Computed values

WSeS [Cm] | PBE+D3(BJ) | volume 18.7 Å³ per atom
Ca$_{2}$FeNbO$_{6}$ [P4/mmm] | PBE | volume 12.1 Å³ per atom
PdRuSi [P-62m] | PBE | volume 14.2 Å³ per atom
Bi$_{2}$RuFeO$_{6}$ [R3] | PBEsol | volume 12.1 Å³ per atom
Al$_{2}$NP [P3m1], pressure: 5 GPa | r²SCAN | volume 14.4 Å³ per atom
ordered Sn$_{0.5}$Si$_{0.5}$O$_{2}$ [Cmmm] | rev-vdW-DF2 | volume 10.2 Å³ per atom
Zn8S7Se [P3m1], at 5 GPa | PBEsol | volume 18.5 Å³ per atom
GeSi$_{2}$O$_{6}$ [C2], -1.2% uniaxial strain parallel to [001] | PBEsol | volume 13.0 Å³ per atom